DFT results

PbSn5Se6 (C2/m) (+2.4% shear strain between [001] and [010]) was studied in PET-OMat-S (machine-learned potential), where its strain-induced change in total energy equals 1.235 meV per atom and its shear stress τ equals 0.590 GPa. Ga₆AlAsSb₆ (Imm2) (under uniaxial strain of +0.5% in the [100] direction) was studied in PBEsol, where its strain-induced change in total energy equals 0.182 meV per atom and its uniaxial stress σ (positive in tension) equals 0.420 GPa.